{"formula": "densified vitreous SiO2", "case": "reaction Si-O + NH3 → Si-NH2 + H-O of one molecule with one Si-O bond, for one representative 1.62 Å Si–O bond, attacked Si coordinated by 4 O, leaving O by 2 Si, Si–O–Si angle 137°", "xc": "r2SCAN+rVV10", "remark": "the glass is a bond-switching model; the attacked bond doesn't fully break", "zero-point correction to the transition-state energy (relative to the free gas and the empty glass) [eV]": 0.01}